{"compound": "amorphous SiO₂ surface with an OH density of 4.1 nm⁻²", "system": "isopropoxodimethylaluminium adsorbed on a full inhibitor layer of acetic acid (bound by AcOH + OH* → C2H3O2* + H2O; 3.4 per nm²), in-plane cell area 1.45 nm²", "method": "r2SCAN+rVV10", "remark": "one patch of a glass that a learned potential made; the slab has a lower form", "shortest distance from the molecule's Al to an inhibitor's O [Å]": 1.93, "height of the precursor's Al above the undisturbed layer's top heavy atom [Å]": 0.4, "net Bader charge of the adsorbed molecule [e]": 0.04}